Compound  Space group  Case  observed  Method  Remark  Result
CsCl-type CsI  No. 221  (110)-oriented surface, 16.5 Å thick film  CsI (Pm-3m): electron affinity 0.1 eV  DFT-PBE  -  electron affinity 1.59 eV
BrClCs2O6  No. 8  -  -  DFT-PBEsol  -  lowest optical phonon at the zone centre (negative if imaginary) 44.10 cm⁻¹; mean electronic relative permittivity 2.770
AuCuSn2  No. 44  -  -  DFT-PBEsol  -  volume 20.4 Å³ per atom
Na2K2HCl3  I4/mmm  -  -  RPBE  doubtful: the cell and its end members may not have kept one structure  energy of mixing from NaKCl2 and NaKH2 in the P4/mmm structure 20.63 meV/atom
Sc2Au2SnGe  P-4m2  -  -  DFT-r2SCAN  -  lattice constant a 4.491 Å; lattice constant c 6.357 Å
Al2As2GaP  No. 156  (11-20)-oriented surface, 7.9 Å thick film  -  DFT (LDA)  -  calculated smallest direct gap 1.373 eV
Al3Pt2  No. 164  Sn_Al (11-fold site), -0.8% biaxial strain in the (0001) plane, 1/27 doping  -  DFT-r2SCAN  -  density of states within about 0.4 eV of the Fermi level 0.164 states/eV per atom
Ge2SbScTe5  No. 156  H_i^0, 36-atom cell, chemical potentials of the pure elements  -  DFT (LDA)  doubtful: it includes the strain energy of another functional's geometry  formation energy 0.85 eV
Al3Ga2InN5P  No. 8  -  -  PET-MAD-S 1.6 (machine-learned potential)  -  bulk modulus 157 GPa
BiSb3Se2Te4  -  sheet  -  DFT (LDA)  doubtful: it includes the strain energy of another functional's geometry  formation energy -0.12 eV per atom
sphalerite-type CdTe  -  -  band gap 1.49 eV (zincblende, 298 K, direct)  PBE0  -  calculated band gap 1.99 eV
InGaSb2  P3m1  -  -  DFT-PBEsol  without LO-TO splitting  highest zone-center phonon 205 cm⁻¹